DFT results

PdIn in Pm-3m, cubic
functional: r2SCAN
elastic modulus c11: 156 GPa
elastic modulus c12: 123 GPa
elastic modulus c44: 57.7 GPa

La5C2Cl9 in P-1, triclinic
functional: r2SCAN
elastic modulus c24: -1.7 GPa
elastic modulus c25: -0.6 GPa
elastic modulus c26: 0.1 GPa
elastic modulus c34: -8.4 GPa
elastic modulus c35: -3.7 GPa
elastic modulus c36: 0.0 GPa

CuHg2GaS4 in I-4, tetragonal
functional: r2SCAN
elastic modulus c11: 91.3 GPa
elastic modulus c12: 61.8 GPa
elastic modulus c13: 60.1 GPa
elastic modulus c33: 84.5 GPa
elastic modulus c44: 34.0 GPa
elastic modulus c66: 34.8 GPa

V8Ga2Al in C2/m
functional: r2SCAN
elastic modulus c11: 272 GPa
elastic modulus c12: 88.8 GPa
elastic modulus c13: 55.5 GPa
elastic modulus c22: 277 GPa
elastic modulus c23: 85.9 GPa
elastic modulus c33: 289 GPa

Zr5O2N5 in C2/m, monoclinic
functional: r2SCAN
elastic modulus c11: 461 GPa
elastic modulus c12: 126 GPa
elastic modulus c13: 158 GPa
elastic modulus c22: 530 GPa
elastic modulus c23: 121 GPa
elastic modulus c33: 370 GPa

Ba12Ag6Sn in Im-3, cubic
functional: r2SCAN
elastic modulus c11: 30.3 GPa
elastic modulus c12: 8.9 GPa
elastic modulus c44: 7.4 GPa

Pb3FeF9·H2O in P-1, triclinic
functional: r²SCAN+U
elastic modulus c24: 1.9 GPa
elastic modulus c25: 2.1 GPa
elastic modulus c26: 4.3 GPa
elastic modulus c34: 0.3 GPa
elastic modulus c35: 6.6 GPa
elastic modulus c36: 0.0 GPa

FeSnF6 in P-1, triclinic
functional: r²SCAN+U
elastic modulus c24: 16.7 GPa
elastic modulus c25: -1.5 GPa
elastic modulus c26: -4.8 GPa
elastic modulus c34: -1.9 GPa
elastic modulus c35: 0.2 GPa
elastic modulus c36: 0.0 GPa

Ag2Al2TeSe3 in C2, monoclinic
functional: r²SCAN+rVV10
elastic modulus c46: -2.8 GPa

Mg4B2S6O25 in P-3, trigonal
functional: r2SCAN
elastic modulus c15: 0.1 GPa

ZrTiCu2Ge4 in P4mm, tetragonal
functional: r2SCAN
elastic modulus c11: 216 GPa
elastic modulus c12: 86.5 GPa
elastic modulus c13: 86.5 GPa
elastic modulus c33: 185 GPa
elastic modulus c44: 90.3 GPa
elastic modulus c66: 94.5 GPa

SrMgNiZn2 in Imm2, orthorhombic
functional: r2SCAN
elastic modulus c44: 29.4 GPa
elastic modulus c55: 23.2 GPa
elastic modulus c66: 22.0 GPa

TiMo4Al in C2/m, monoclinic
functional: r2SCAN
elastic modulus c44: 70.1 GPa
elastic modulus c55: 77.6 GPa
elastic modulus c66: 75.9 GPa
elastic modulus c15: 7.3 GPa
elastic modulus c25: -1.6 GPa
elastic modulus c35: -19.1 GPa

LaPdAu11 in C2/m, monoclinic
functional: r2SCAN
elastic modulus c11: 152 GPa
elastic modulus c12: 110 GPa
elastic modulus c13: 111 GPa
elastic modulus c22: 152 GPa
elastic modulus c23: 134 GPa
elastic modulus c33: 169 GPa

Mg4Au5Sb in P4/mmm, tetragonal
functional: r2SCAN
elastic modulus c11: 105 GPa
elastic modulus c12: 82.3 GPa
elastic modulus c13: 81.6 GPa
elastic modulus c33: 101 GPa
elastic modulus c66: 42.0 GPa

Ca2ZnBiAs in P21/m, monoclinic
functional: r²SCAN+rVV10
elastic modulus c46: 0.6 GPa

KNaLiPS4 in I-4, tetragonal
functional: r2SCAN
elastic modulus c11: 59.6 GPa
elastic modulus c12: 20.2 GPa
elastic modulus c13: 18.3 GPa
elastic modulus c33: 34.4 GPa
elastic modulus c44: 15.4 GPa
elastic modulus c66: 12.5 GPa

Mg4In7Sn in P-1
functional: r2SCAN
elastic modulus c44: 10.5 GPa
elastic modulus c55: 13.1 GPa
elastic modulus c66: 11.5 GPa
elastic modulus c14: 1.6 GPa
elastic modulus c15: 0.1 GPa
elastic modulus c16: -0.1 GPa

CaMg3Rh4 in P4/mmm, tetragonal
functional: r2SCAN
elastic modulus c11: 185 GPa
elastic modulus c12: 60.4 GPa
elastic modulus c13: 79.7 GPa
elastic modulus c33: 167 GPa
elastic modulus c44: 60.9 GPa
elastic modulus c66: 42.9 GPa

Sc3HfZr2N6 in C2/m, monoclinic
functional: r2SCAN
elastic modulus c11: 475 GPa
elastic modulus c12: 116 GPa
elastic modulus c13: 126 GPa
elastic modulus c22: 477 GPa
elastic modulus c23: 127 GPa
elastic modulus c33: 458 GPa

Y4Ni3Cu in Pmm2, orthorhombic
functional: r2SCAN
elastic modulus c44: 34.3 GPa
elastic modulus c55: 26.8 GPa
elastic modulus c66: 24.4 GPa

VNi2Pd6 in C2/m, monoclinic
functional: r2SCAN
elastic modulus c46: -1.7 GPa

Sr6Cu2Sn7 in C2/m, monoclinic
functional: r2SCAN
elastic modulus c46: -6.4 GPa

Sr3Rh4Si4 in I-43m, cubic
functional: r2SCAN
elastic modulus c11: 190 GPa
elastic modulus c12: 70.5 GPa
elastic modulus c44: 46.2 GPa

C6H22Cl4N2Sn in P-1, triclinic
functional: r²SCAN+rVV10
elastic modulus c45: 0.5 GPa
elastic modulus c46: 1.1 GPa
elastic modulus c56: 0.1 GPa

C8H11FeO5 in P21/m
functional: r²SCAN+rVV10
elastic modulus c46: -5.0 GPa

MgPtSbO6 in P-31c, trigonal
functional: r2SCAN
elastic modulus c11: 297 GPa
elastic modulus c12: 134 GPa
elastic modulus c13: 81.3 GPa
elastic modulus c33: 146 GPa
elastic modulus c44: 61.8 GPa
elastic modulus c15: -14.3 GPa

U2Pd2Sn in P4/mbm, tetragonal
functional: r2SCAN
elastic modulus c11: 134 GPa
elastic modulus c12: 71.8 GPa
elastic modulus c13: 83.6 GPa
elastic modulus c33: 118 GPa
elastic modulus c44: 41.1 GPa
elastic modulus c66: 38.7 GPa

Sc2CrRh9 in P4/mmm
functional: r2SCAN
elastic modulus c11: 312 GPa
elastic modulus c12: 165 GPa
elastic modulus c13: 167 GPa
elastic modulus c33: 305 GPa
elastic modulus c44: 141 GPa
elastic modulus c66: 144 GPa

LaYNi in P21/m, monoclinic
functional: r2SCAN
elastic modulus c44: 19.9 GPa
elastic modulus c55: 16.0 GPa
elastic modulus c66: 35.4 GPa
elastic modulus c15: -1.1 GPa
elastic modulus c25: -6.4 GPa
elastic modulus c35: 10.3 GPa

Ca2ZnGe in P21/m, monoclinic
functional: r2SCAN
elastic modulus c44: 44.7 GPa
elastic modulus c55: 28.2 GPa
elastic modulus c66: 43.5 GPa
elastic modulus c15: 1.5 GPa
elastic modulus c25: -1.7 GPa
elastic modulus c35: 6.4 GPa

Cu4AgSb in F-43m, cubic
functional: r2SCAN
elastic modulus c11: 175 GPa
elastic modulus c12: 94.2 GPa
elastic modulus c44: 53.1 GPa